Calculations on BeZn2O3 (space group Imm2, no. 44) with r2SCAN+rVV10 yield a density of 5.29 g/cm³, an energy above competing phases of 60 meV/atom and a cohesive energy of 4.69 eV/atom. With r2SCAN+U, we obtain for VTi2O5 (space group Cmcm, no. 63) a net magnetic moment of 0.38 μB per atom. Calculations on the (0001) facet of YLi3S3 (space group R-3, no. 148) with r²SCAN yield an ionization potential of 5.02 eV. With r2SCAN+D3, we obtain for the (0001) facet of Rb2Te2 (space group P-62m, no. 189) a surface energy of 0.30 J/m². With HSE, we obtain for Sn3CdNa2O8 (space group R-3m, no. 166) a lattice thermal conductivity along a at 300 K by the Boltzmann equation in HSE06 of 12.05 W/(m K), a lattice thermal conductivity along b at 300 K by the Boltzmann equation in HSE06 of 12.05 W/(m K), a lattice thermal conductivity along c at 300 K by the Boltzmann equation in HSE06 of 9.96 W/(m K), a free path beyond which half of the heat is carried at 300 K by the Boltzmann equation in HSE06 of 87.3 nm, a mean lattice thermal conductivity with one isotope of each element at 300 K by the Boltzmann equation in HSE06 of 11.58 W/(m K) and a share of the heat-carrying phonons' scattering that is by four-phonon collisions at 300 K by the Boltzmann equation in HSE06 of 5.2 %. With GGA-PBEsol, we obtain for the (0001) facet of Ta3KS6 (space group P-62m, no. 189) a work function of 2.26 eV. With r2SCAN+rVV10, we obtain for ordered In0.875Ga0.125As (space group F-43m, no. 216) a lattice thermal conductivity in its best direction at 300 K by the Boltzmann equation in r2SCAN of 17.34 W/(m K). Calculations on Mn2BaO4 (space group P21/m, no. 11) with r2SCAN+U, quasi-harmonic to first order yield a mean linear thermal expansion at 300 K by r2SCAN+U of 13.1 10⁻⁶/K, a mean linear thermal expansion from 300 to 1000 K by r2SCAN+U of 14.2 10⁻⁶/K, a mean Grüneisen parameter at 300 K by r2SCAN+U of 1.46 and a thermal pressure coefficient at 300 K by r2SCAN+U of 3.44 MPa/K.